{"formula": "aqueous scission of the Si-Si bond in SiH2-Si by water, assisted by H3PO4, on the edge of a 10-atom silicon cage terminated with H, a cluster model of Si (100)", "case": "3 further explicit waters, etchant at 1 mol/L, direct path with no adduct", "xc": "ωB97M-V/SMD//B3LYP-D4", "remark": "this method missed its lab check", "electronic energy of the entrance-channel complex relative to the separated-reactant asymptote [kJ mol⁻¹]": -26.8, "electronic energy of the first transition state relative to the separated reactants (Si-O forms, Si-Si breaks and 2 H transfers) [kJ/mol]": 73.9, "electronic energy ΔE of the intermediate (scissile bond broken, incoming group attached to the center) with respect to the free reactants [kJ mol⁻¹]": 64.1, "ΔE_elec of transition state TS2 (2-fold H transfer) vs. separated reactants [kJ mol⁻¹]": 80.2, "ΔE_elec of the product complex vs. separated reactants [kJ mol⁻¹]": -69.7}
{"formula": "amorphous indium zinc oxide with an atomic In:Zn ratio of 2:1", "case": "Zn atom (bonded to 4 O; 3.61 Å from the defect) at interstitial H (charge -1; as H on metal; nearest metals Zn at 1.8 Å, In at 1.9 Å, Zn at 2.3 Å, Zn at 2.9 Å and In at 3.5 Å)", "xc": "LAK on r2SCAN geometries", "remark": "such values missed their lab check; a learned potential made the glass; usually not the lowest form at this charge; the sign means little, as η is near 1", "zinc-67 quadrupolar coupling C_Q [MHz]": -20.7}
{"formula": "β-Si3N4(0001) surface with 6.0 NH2/nm² and 6.0 NH/nm²", "case": "reaction N-H* + B(OiPr)3 → N-B(OiPr)2* + iPrOH (first ligand exchange), 1.50 nm² cell", "xc": "transition-state theory on r2SCAN+rVV10", "remark": "this method missed its lab check on barriers; a higher saddle may lie on the way", "log10 of the rate constant (s⁻¹) for reaction from the adsorbed state at 100 °C": -5.1, "log10 of the rate constant (s⁻¹) for reaction from the adsorbed state at 200 °C": -1.3, "log10 of the rate constant (s⁻¹) for reaction from the adsorbed state at 300 °C": 1.1, "log10 of the rate constant (s⁻¹) for reaction from the adsorbed state at 400 °C": 2.8}
{"formula": "a-TiSi2O6", "case": "one NH3 molecule, at one cell's bottleneck, in a ring of 1 Ti, 7 Si and 8 O atoms, centred 1.71 Å from the nearest atom of the undisturbed glass, closest contact H to O 1.98 Å", "xc": "transition-state theory on r2SCAN+rVV10", "remark": "not checked against measurements; a learned potential made the glass; a lower path may be missing; uncertain by an order of magnitude or more; a real film may be far more permeable", "log10 permeability coefficient (mol m⁻¹ s⁻¹ Pa⁻¹) for that cell at 200 °C, dilute gas": -23.7, "log10 permeability coefficient (mol m⁻¹ s⁻¹ Pa⁻¹) for that cell at 400 °C, dilute gas": -21.2, "log10 permeability coefficient (mol m⁻¹ s⁻¹ Pa⁻¹) for that cell at 900 °C, dilute gas": -18.5}
{"formula": "the gas-phase protolysis Sn(NH2)Cl + NH3 → Sn(NH2)2 + HCl", "xc": "ωB97X-D3(BJ)", "298 K reaction entropy at 1 bar [J/(mol K)]": -6.4, "zero-point energy correction to the reaction enthalpy [kJ mol⁻¹]": -10.8}
{"formula": "amorphous indium zinc oxide with an atomic In:Zn ratio of 1:5", "case": "O atom (bonded to 1 In and 3 Zn; 3.19 Å from the defect) at an O vacancy (charge 0; the missing O was bonded to 2 In and 2 Zn; nearest metals Zn at 1.7 Å, In at 1.9 Å, In at 2.3 Å, Zn at 2.3 Å and Zn at 2.9 Å)", "xc": "r2SCAN meta-GGA", "remark": "not checked against measurements; a learned potential made the glass; it may ionize in a larger cell; with the core hole its sign may differ", "O 1s binding energy shift in the initial-state approximation, relative to the O mean in the pristine film [eV]": -0.24, "O 1s BE shift (initial state only, same atom, defective minus pristine) [eV]": -0.07}
{"formula": "tetragonal BaTiO3", "sg": "P4mm", "case": "Cu on Ti's site", "xc": "r2SCAN with HSE06 band edges", "remark": "the perfect host is probably unstable at 0 K; this method missed its lab check on levels", "classical electron capture barrier ΔE_b (initial charge -1) [eV]": 0.39}
{"formula": "3C-SiC", "sg": "F-43m", "case": "Ta on C's site, charge +3, Ta relaxed off the site, like an interstitial beside a vacancy", "xc": "HSE06 (partly with r2SCAN force constants) + T-matrix", "remark": "not checked against measurements; the defect's scattering is probably a little low; a charged defect's resonance can depend on the cell's size", "f_res,min from the phonon scattering phase shifts, sharp or broad resonance [THz]": 3.5}
{"formula": "hydroxylated bixbyite In2O3(111), with 3.4 bridging OH per nm²", "case": "reaction O-H* + Zr(NMe2)4 → O-Zr(NMe2)3* + HNMe2 (first ligand exchange), 1.78 nm² cell", "xc": "RPBE//r2SCAN+rVV10", "remark": "r2SCAN+rVV10 missed its lab check on barriers; a barrierless path may exist", "forward reaction barrier from the adsorbed state [eV]": 0.25, "saddle-point energy relative to the separated reactants [eV]": 0.65, "energy barrier of the reverse surface reaction, from adsorbed products [eV]": 0.20, "energetic span of the reaction path, desorption included (largest rise from any state to a later one) [eV]": 0.65}
{"formula": "CH2CCHCCH on the Sc/Si-terminated ScSi(010) surface (c < a < b setting)", "xc": "r2SCAN+rVV10//rev-vdW-DF2", "remark": "the same calculation in rev-vdW-DF2 missed its lab check on binding energies", "adsorption Gibbs free energy ΔG_ads(T, p) at T = 200 °C and p = 10 Pa, harmonic approximation [eV]": -2.34, "adsorption Gibbs free energy ΔG_ads(T, p) at T = 300 °C and p = 10 Pa, harmonic approximation [eV]": -2.03, "adsorption Gibbs free energy ΔG_ads(T, p) at T = 400 °C and p = 10 Pa, harmonic approximation [eV]": -1.72}
{"formula": "reaction RuCp2* → Ru(Cp)* + (Cp)* on Al-terminated RuAl(100) precovered with 5.0 C2H5 per nm²", "case": "1.61 nm² cell", "xc": "harmonic transition-state theory on r2SCAN+rVV10//rev-vdW-DF2", "remark": "the same calculation in rev-vdW-DF2 missed its lab check on clean surfaces' barriers; a lower path may have been missed; DFT didn't follow the whole path; may be too fast, as any rise to the separated fragments isn't counted", "log10 k_fwd (s⁻¹) at 200 °C": -21.1, "log10 k_fwd (s⁻¹) at 300 °C": -15.4, "log10 k_fwd (s⁻¹) at 400 °C": -11.4, "base-10 logarithm of the reaction probability per incident gas molecule at 300 °C, if not blocked by the layer": -27.6}
{"formula": "ZnF2 (110) surface", "case": "ligand transfer F* + GaCl3 → Cl* + GaFCl2, which hands Cl to a top Zn atom (originally bonded to 5 F), 1.65 nm² cell", "xc": "r2SCAN+rVV10", "remark": "not checked against measurements", "E(most strongly bound state found) − E(separated reactants) [eV]": -2.45, "reaction energy from the most strongly bound state found to the separated products [eV]": 2.55}
{"formula": "ordered Hf0.5Zr0.5O2", "sg": "Pc, #7", "case": "nearest-neighbor F_O–Y_Zr pair, polar orthorhombic phase, Hf and Zr in alternate (001) planes, charge -1, spin 1/2, on the O site with 1 Hf and 2 Zr at a mean 2.11 Å, about C1 symmetry, nucleus: Y with 7 O at 2.14 to 3.05 Å and 1 F at 2.34 Å, part of the defect, 4.01 Å from the atom with the most spin", "xc": "PBEsol on HSE06 geometries", "remark": "hardly checked against measurements for such a metal; this charge is never the stable one; the isotropic part lacks core polarization", "isotropic HFCC of ⁸⁹Y [MHz]": 0.08, "anisotropic ⁸⁹Y hyperfine parameter b (A∥ = a + 2b) [MHz]": -0.05}
{"formula": "gaseous GaBr", "case": "name: gallium monobromide", "xc": "G0W0@ωB97X-D3(BJ)//ωB97X-D3(BJ)", "remark": "not checked against measurements", "negative of the energy of occupied level 2 relative to vacuum, counted from the highest, degenerate levels grouped [eV]": 10.5, "negative of the energy of occupied level 3 relative to vacuum, counted from the highest, degenerate levels grouped [eV]": 13.7, "negative of the energy of occupied level 4 relative to vacuum, counted from the highest, degenerate levels grouped [eV]": 23.2, "negative of the energy of occupied level 5 relative to vacuum, counted from the highest, degenerate levels grouped [eV]": 26.8, "negative of the energy of occupied level 6 relative to vacuum, counted from the highest, degenerate levels grouped [eV]": 27.1}
{"formula": "Ge(100)-(2×1):H with one H per dimer Ge atom", "case": "recoil ejection of Ge from the surface, kick along the outward normal to the Ge atom, which has 4 Ge-Ge bonds to the surface and lies 2.72 Å below the highest atom, 1.28 nm² cell at 0 K, one trajectory after a recoil of 10.96 eV", "xc": "r2SCAN molecular dynamics", "F_restoring on Ge at t = 9.8 fs [eV/Å]": 4.35, "F_restoring on Ge at t = 21.07 fs [eV/Å]": 3.76, "F_restoring on Ge at t = 33.42 fs [eV/Å]": 1.61, "F_restoring on Ge at t = 46.62 fs [eV/Å]": 1.22, "F_restoring on Ge at t = 59.82 fs [eV/Å]": 1.47, "F_restoring on Ge at t = 73.02 fs [eV/Å]": 1.69}
{"formula": "gas-phase formation of Mo(CH3O)Br3 and HBr from MoBr4 and CH3OH by protonolysis", "xc": "PBE0-D3(BJ)//ωB97X-D3(BJ)", "remark": "the same calculation in ωB97M-V missed its lab check on activation energies; the saddle lies below the separated products", "enthalpy of activation at 298 K (triplet pathway, from separated reactants) [kJ mol⁻¹]": 6.9}